## corundum (Al2O3), nickel-on-aluminum substitution, net charge: -1, number of unpaired electrons: 2
r2SCAN results
Ni off-site displacement Δr: 0.02 Å